scandium zirconium nitride (ScZr$_{3}$N$_{5}$) in Cm, no. 8 | a learned potential, on a structure that the potential relaxed and DFT didn't | volume of the MLFF-optimized structure without DFT optimization 12.98 Å^3/atom | energy of formation ΔE$_{f}$ from a machine-learned interatomic potential at the geometry optimized with that potential rather than DFT -1.766 eV per atom | ML-potential decomposition energy (negative if stable, structure relaxed by the potential and not by DFT) 29 meV/atom
scandium tungsten nitride (ScWN$_{3}$) in C2/c, no. 15 | a learned potential, on a structure that the potential relaxed and DFT didn't | volume of the MLFF-optimized structure without DFT optimization 12.90 Å^3/atom | energy of formation ΔE$_{f}$ from a machine-learned interatomic potential at the geometry optimized with that potential rather than DFT -0.903 eV per atom | ML-potential decomposition energy (negative if stable, structure relaxed by the potential and not by DFT) 139 meV/atom
iridium gallium germanide (Ir$_{2}$Ga$_{2}$Ge) in Pbcn, no. 60 | a learned potential, on a structure that the potential relaxed and DFT didn't | volume of the MLFF-optimized structure without DFT optimization 15.27 Å^3/atom | energy of formation ΔE$_{f}$ from a machine-learned interatomic potential at the geometry optimized with that potential rather than DFT -0.465 eV per atom | ML-potential decomposition energy (negative if stable, structure relaxed by the potential and not by DFT) 12 meV/atom
Zr$_{3}$Al$_{2}$Si$_{3}$C in P6$_{3}$/mcm, no. 193 | a learned potential, on a structure that the potential relaxed and DFT didn't | volume of the MLFF-optimized structure without DFT optimization 15.65 Å^3/atom | energy of formation ΔE$_{f}$ from a machine-learned interatomic potential at the geometry optimized with that potential rather than DFT -0.525 eV per atom | ML-potential decomposition energy (negative if stable, structure relaxed by the potential and not by DFT) 197 meV/atom
RbHf$_{2}$Ta$_{5}$Bi intermetallic in P4/nmm, no. 129 | a learned potential, on a structure that the potential relaxed and DFT didn't | volume of the MLFF-optimized structure without DFT optimization 26.52 Å^3/atom | energy of formation ΔE$_{f}$ from a machine-learned interatomic potential at the geometry optimized with that potential rather than DFT -0.071 eV per atom | ML-potential decomposition energy (negative if stable, structure relaxed by the potential and not by DFT) 49 meV/atom
Mo4Cr4Tc4Si23 in P1 | a learned potential, on a structure that the potential relaxed and DFT didn't | volume of the MLFF-optimized structure without DFT optimization 12.80 Å^3/atom | energy of formation ΔE$_{f}$ from a machine-learned interatomic potential at the geometry optimized with that potential rather than DFT -0.385 eV per atom | ML-potential decomposition energy (negative if stable, structure relaxed by the potential and not by DFT) 46 meV/atom
ZrNiSi$_{2}$Te in P4/nmm, no. 129 | a learned potential, on a structure that the potential relaxed and DFT didn't | volume of the MLFF-optimized structure without DFT optimization 17.63 Å^3/atom | energy of formation ΔE$_{f}$ from a machine-learned interatomic potential at the geometry optimized with that potential rather than DFT -0.452 eV per atom | ML-potential decomposition energy (negative if stable, structure relaxed by the potential and not by DFT) 278 meV/atom
calcium copper tantalum oxide (Ca$_{2}$Cu$_{3}$TaO$_{6}$) in C2/m, no. 12 | a learned potential, on a structure that the potential relaxed and DFT didn't | volume of the MLFF-optimized structure without DFT optimization 14.20 Å^3/atom | energy of formation ΔE$_{f}$ from a machine-learned interatomic potential at the geometry optimized with that potential rather than DFT -2.309 eV per atom | ML-potential decomposition energy (negative if stable, structure relaxed by the potential and not by DFT) 16 meV/atom
BiCo2O6 in R3 | a learned potential, on a structure that the potential relaxed and DFT didn't | volume of the MLFF-optimized structure without DFT optimization 11.80 Å^3/atom | energy of formation ΔE$_{f}$ from a machine-learned interatomic potential at the geometry optimized with that potential rather than DFT -0.872 eV per atom | ML-potential decomposition energy (negative if stable, structure relaxed by the potential and not by DFT) 211 meV/atom
Re2IrC in P-6m2 | a learned potential, on a structure that the potential relaxed and DFT didn't | volume of the MLFF-optimized structure without DFT optimization 12.11 Å^3/atom | energy of formation ΔE$_{f}$ from a machine-learned interatomic potential at the geometry optimized with that potential rather than DFT 0.001 eV per atom | ML-potential decomposition energy (negative if stable, structure relaxed by the potential and not by DFT) 187 meV/atom
ZrNi2P2 in I4/mmm | a learned potential, on a structure that the potential relaxed and DFT didn't | volume of the MLFF-optimized structure without DFT optimization 12.82 Å^3/atom | energy of formation ΔE$_{f}$ from a machine-learned interatomic potential at the geometry optimized with that potential rather than DFT -0.915 eV per atom | ML-potential decomposition energy (negative if stable, structure relaxed by the potential and not by DFT) 95 meV/atom
Ta5PtB8 in P-6m2 | a learned potential, on a structure that the potential relaxed and DFT didn't | volume of the MLFF-optimized structure without DFT optimization 10.19 Å^3/atom | energy of formation ΔE$_{f}$ from a machine-learned interatomic potential at the geometry optimized with that potential rather than DFT -0.692 eV per atom | ML-potential decomposition energy (negative if stable, structure relaxed by the potential and not by DFT) 59 meV/atom
Mo$_{4}$Re$_{5}$Zn$_{6}$ intermetallic in P-3c1, no. 165 | a learned potential, on a structure that the potential relaxed and DFT didn't | volume of the MLFF-optimized structure without DFT optimization 14.92 Å^3/atom | energy of formation ΔE$_{f}$ from a machine-learned interatomic potential at the geometry optimized with that potential rather than DFT 0.156 eV per atom | ML-potential decomposition energy (negative if stable, structure relaxed by the potential and not by DFT) 187 meV/atom
Ti$_{4}$FeCu$_{4}$CdTl in Amm2, no. 38 | a learned potential, on a structure that the potential relaxed and DFT didn't | volume of the MLFF-optimized structure without DFT optimization 15.28 Å^3/atom | energy of formation ΔE$_{f}$ from a machine-learned interatomic potential at the geometry optimized with that potential rather than DFT -0.062 eV per atom | ML-potential decomposition energy (negative if stable, structure relaxed by the potential and not by DFT) 62 meV/atom
zirconium zinc germanide (ZrZnGe) in P4/nmm, no. 129 | a learned potential, on a structure that the potential relaxed and DFT didn't | volume of the MLFF-optimized structure without DFT optimization 17.01 Å^3/atom | energy of formation ΔE$_{f}$ from a machine-learned interatomic potential at the geometry optimized with that potential rather than DFT -0.550 eV per atom | ML-potential decomposition energy (negative if stable, structure relaxed by the potential and not by DFT) 55 meV/atom
Y$_{2}$AsN in Pmmn, no. 59 | a learned potential, on a structure that the potential relaxed and DFT didn't | volume of the MLFF-optimized structure without DFT optimization 20.24 Å^3/atom | energy of formation ΔE$_{f}$ from a machine-learned interatomic potential at the geometry optimized with that potential rather than DFT -1.711 eV per atom | ML-potential decomposition energy (negative if stable, structure relaxed by the potential and not by DFT) 143 meV/atom
K$_{3}$Sc$_{7}$Zr$_{3}$Se$_{10}$S$_{5}$ in Cm, no. 8 | a learned potential, on a structure that the potential relaxed and DFT didn't | volume of the MLFF-optimized structure without DFT optimization 23.85 Å^3/atom | energy of formation ΔE$_{f}$ from a machine-learned interatomic potential at the geometry optimized with that potential rather than DFT -1.849 eV per atom | ML-potential decomposition energy (negative if stable, structure relaxed by the potential and not by DFT) 81 meV/atom
Zr7Nb2P10 in C2/m | a learned potential, on a structure that the potential relaxed and DFT didn't | volume of the MLFF-optimized structure without DFT optimization 18.19 Å^3/atom | energy of formation ΔE$_{f}$ from a machine-learned interatomic potential at the geometry optimized with that potential rather than DFT -1.231 eV per atom | ML-potential decomposition energy (negative if stable, structure relaxed by the potential and not by DFT) 140 meV/atom
Ge5As in R-3m | a learned potential, on a structure that the potential relaxed and DFT didn't | volume of the MLFF-optimized structure without DFT optimization 22.42 Å^3/atom | energy of formation ΔE$_{f}$ from a machine-learned interatomic potential at the geometry optimized with that potential rather than DFT 0.030 eV per atom | ML-potential decomposition energy (negative if stable, structure relaxed by the potential and not by DFT) 48 meV/atom
KBaPtAlTe4 in I4/mcm | a learned potential, on a structure that the potential relaxed and DFT didn't | volume of the MLFF-optimized structure without DFT optimization 30.64 Å^3/atom | energy of formation ΔE$_{f}$ from a machine-learned interatomic potential at the geometry optimized with that potential rather than DFT -1.010 eV per atom | ML-potential decomposition energy (negative if stable, structure relaxed by the potential and not by DFT) 114 meV/atom
Ag5YF8 in I-4 | a learned potential, on a structure that the potential relaxed and DFT didn't | volume of the MLFF-optimized structure without DFT optimization 13.45 Å^3/atom | energy of formation ΔE$_{f}$ from a machine-learned interatomic potential at the geometry optimized with that potential rather than DFT -2.016 eV per atom | ML-potential decomposition energy (negative if stable, structure relaxed by the potential and not by DFT) 11 meV/atom